DFT results

Bi4Au3La3 (I-43d), La-site Zr by DD-RSH-CAM → (+/0) thermodynamic transition level above the valence band edge 0.57 eV, (+/0) thermodynamic transition level below the conduction band edge 0.00 eV
anosovite-type tritantalum pentanitride, N-site F, site 8f at 0 0.05 0.12 by HSE (remark: further charges may be stable) → (2+/+) thermodynamic transition level above the valence band edge 2.22 eV, (2+/+) thermodynamic transition level below the conduction band edge 0.01 eV, (+/0) thermodynamic transition level above the valence band edge 2.24 eV, (+/0) thermodynamic transition level below the conduction band edge 0.00 eV
InSb (indium monoantimonide), In self-interstitial by DD-RSH-CAM → (+/0) thermodynamic transition level above the valence band edge 0.40 eV, (+/0) thermodynamic transition level below the conduction band edge 0.00 eV
Bi2GeO5 (Cmc21), Dy on Bi's site by HSE (remark: further charges may be stable; 4f levels left out) → (2+/0) thermodynamic transition level above the valence band edge 0.60 eV, (2+/0) thermodynamic transition level below the conduction band edge 3.19 eV
Cs2Ac2ZrSe6 (C2/m), Hf on Ac's site by r²SCAN+rVV10 with HSE06 band edges (remark: further charges may be stable) → (+/0) thermodynamic transition level above the valence band edge 2.32 eV, (+/0) thermodynamic transition level below the conduction band edge 0.36 eV
NiMgLa2O6 (R-3), La-site Ca by r²SCAN with HSE06 band edges → (+/0) thermodynamic transition level above the valence band edge 0.34 eV, (+/0) thermodynamic transition level below the conduction band edge 2.33 eV, (0/-) thermodynamic transition level above the valence band edge 0.38 eV, (0/-) thermodynamic transition level below the conduction band edge 2.29 eV
chalcopyrite MgSnAs2 (I-42d), Mg vacancy by HSE (remark: further charges may be stable) → (-/2-) thermodynamic transition level above the valence band edge 0.64 eV, (-/2-) thermodynamic transition level below the conduction band edge 0.66 eV
4H-carborundum, F-O pair (F_C–O_i) by r²SCAN → (+/0) thermodynamic transition level above the valence band edge 2.37 eV